DFT results

Formula, Case, Functional, Remark, Nuclear quadrupole coupling constant C_Q of ¹⁷O [MHz], EFG asymmetry parameter η
melt-quenched amorphous InGaZnO4 (quench rate 270 K/ps), "O atom (bonded to 1 In, 2 Ga and 1 Zn at 1.85 to 2.34 Å), defect-free, melt-quenched sample 5", r2SCAN meta-GGA, such values missed their lab check; a learned potential made the glass, 3.62, 0.43